hexagonal CrZrAs (No. 189) was studied in r²SCAN, where its minimum chromium–arsenic bond distance d_min equals 2.53 Å and its minimum zirconium–arsenic bond distance d_min equals 2.79 Å.
Within r²SCAN, Sc2Co5SnB2 (P4/mbm) is found to have a minimum cobalt–boron bond distance d_min of 2.06 Å, a minimum scandium–boron bond distance d_min of 2.57 Å and a minimum cobalt–tin bond distance d_min of 2.61 Å.
orthorhombic Ta₃GeB (No. 63) was studied in r²SCAN, where its minimum tantalum–boron bond distance d_min equals 2.19 Å and its minimum tantalum–germanium bond distance d_min equals 2.63 Å.
KIn2GaBr4 (P2/m) was studied in r2SCAN+rVV10, where its minimum gallium–bromine bond distance d_min equals 3.16 Å, its minimum potassium–bromine bond distance d_min equals 3.20 Å and its minimum indium–bromine bond distance d_min equals 3.27 Å.
hexagonal CrCa₆N₅ (No. 193) was studied in r²SCAN, where its minimum chromium–nitrogen bond distance d_min equals 1.78 Å and its minimum calcium–nitrogen bond distance d_min equals 2.40 Å.
Within r²SCAN, trigonal Ti₄Mg₂CN (No. 164) is found to have a minimum titanium–nitrogen bond distance d_min of 2.08 Å, a minimum titanium–carbon bond distance d_min of 2.10 Å and a shortest Mg–Mg distance of 3.07 Å.
triclinic NbLiK₂S₄ (No. 2) was studied in r2SCAN+rVV10, where its minimum niobium–sulfur bond distance d_min equals 2.26 Å, its minimum lithium–sulfur bond distance d_min equals 2.36 Å and its minimum potassium–sulfur bond distance d_min equals 3.14 Å.
orthorhombic MoTaTi (No. 63) was studied in r²SCAN, where its minimum titanium–molybdenum bond distance d_min equals 2.63 Å and its minimum tantalum–molybdenum bond distance d_min equals 2.77 Å.
Within r²SCAN, Hf6BBi2 (P-62m) is found to have a minimum hafnium–boron bond distance d_min of 2.53 Å and a minimum hafnium–bismuth bond distance d_min of 3.01 Å.
monoclinic YEr₂CeN₄ (No. 10) was studied in r²SCAN, where its minimum erbium–nitrogen bond distance d_min equals 2.43 Å, its minimum cerium–nitrogen bond distance d_min equals 2.46 Å and its minimum yttrium–nitrogen bond distance d_min equals 2.46 Å.
Within r²SCAN, BaRhAl (Pnma) is found to have a minimum rhodium–aluminum bond distance d_min of 2.45 Å and a minimum barium–rhodium bond distance d_min of 3.30 Å.
Within r²SCAN, monoclinic ordered Cs₀.₅Na₀.₅Ge (No. 14) is found to have a shortest Ge–Ge distance of 2.51 Å, a minimum sodium–germanium bond distance d_min of 2.94 Å and a minimum cesium–sodium bond distance d_min of 3.64 Å.